- Ag7 Ni1 (C2/m): SevenNet-0 (machine-learned potential) bulk modulus 99 GPa
- MnGa2S4 (P-3m1): HSE (remark: not the ground state; doubtful: it includes the strain energy of another functional's geometry) energy of formation -0.90 eV/atom
- Au1 P1 Sr1 (I-4m2): GGA-PBEsol density of states within about 0.2 eV of the Fermi level 0.196 states/eV per atom, shear modulus (Hill average) 34.75 GPa, Young's modulus (Hill average) 90.29 GPa, elastic constant C11 123.8 GPa, elastic constant C12 40.68 GPa, elastic constant C13 48.69 GPa
- Cd5 O1 Te4 (I-4m2), at 1 GPa: GGA-PBEsol volume 28.8 Å³/atom